First-principles data

Crystal	Space group	System	Functional	Remark	Configurational energy (C2/m ordering taken as zero) [meV atom⁻¹]
Pb₄S₃Te	P1, #1	-	DFT-LDA	doubtful: it includes the strain energy of another functional's geometry	-0.067
MoSeTe	P6₃mc, #186	-	BLYP	doubtful: it includes the strain energy of another functional's geometry	20.54
Pb2SeTe	C2/m	R-3m order	PET-OMat-S (machine-learned potential)	-	-8.878
Al₂Ga₂ScN₅	Cm, #8	-	GGA-PBEsol	doubtful: it includes the strain energy of another functional's geometry	-3.571
HfNbN2	C2/m	-	AM05	doubtful: it includes the strain energy of another functional's geometry	18.13
Mo₃WN₄	Fmm2, #42	-	SCAN	doubtful: it includes the strain energy of another functional's geometry	-0.375
NbLiSe₃	C2/c, #15	-	GGA-PBE	doubtful: it includes the strain energy of another functional's geometry	39.63
In₂Sc₂YN₅	Cm, #8	-	SevenNet-l3i5 (machine-learned potential)	-	7.266
Pb₂SSe	C2/m, #12	-	PET-OMat-S (machine-learned potential)	-	-1.916
ZrHfSr₂O₆	Pmna, #53	-	GGA-PBE	doubtful: it includes the strain energy of another functional's geometry	1.182
ZnMgO₂	P4/mmm, #123	-	DFT-LDA	doubtful: it includes the strain energy of another functional's geometry	-5.293
Pb2ScTaS6	Pmna	-	DFT-LDA	doubtful: it includes the strain energy of another functional's geometry	18.30
SnZnNa₂O₄	P-1, #2	-	GGA-PBEsol	-	-2.593
Pb3Se2Te	C2/c	-	HSE	doubtful: it includes the strain energy of another functional's geometry	3.318
ScYN₂	R-3m, #166	-	PET-MAD-S 1.6 (machine-learned potential)	-	-14.55
ZrHf₃Se₈	C2/m, #12	chemically ordered, P-3m1	DFT-LDA	doubtful: it includes the strain energy of another functional's geometry	0.096
Hf₂CN	Cm, #8	-	DFT-LDA	doubtful: it includes the strain energy of another functional's geometry	-8.405
In₂ScYN₄	Cm, #8	-	DFT-LDA	-	11.47
ZrCaNa₂O₄	P-1, #2	-	GGA-PBE	doubtful: it includes the strain energy of another functional's geometry	-12.38
TiZrN₂	C2/m, #12	chemically ordered, R-3m	LAK	doubtful: it includes the strain energy of another functional's geometry	-1.694
InScN₂	P-1, #2	-	WC	-	1.192
ZnCd₃O₄	P-1, #2	chemically ordered, Cm	GGA-PBE	-	0.001